Simulation summary

Within DFT (PBEsol), TiAl3-type Pd3Ta (remark: not checked against measurements) is found to have a ρ₀λ product along a (constant mean free path approximation) of 14.0 ×10⁻¹⁶ Ω m², a ρλ along the c axis at constant λ of 17.2 ×10⁻¹⁶ Ω m² and a direction-averaged ρ₀λ product (constant mean free path approximation) of 14.9 ×10⁻¹⁶ Ω m².
the gas-phase reaction Si(NHMe)(NMe2)3 → SiH(NMe2)3 + HN=CH2 was studied in ωB97M-V//PBE0-D3(BJ) (remark: not checked against measurements), where its enthalpy of activation at 298 K (one step) equals 330.7 kJ mol⁻¹, its one-step activation free energy at 298 K and 1 bar equals 338 kJ mol⁻¹, its one-step activation free energy at 500 K and 1 bar equals 342 kJ mol⁻¹ and its one-step activation free energy at 700 K and 1 bar equals 346 kJ mol⁻¹.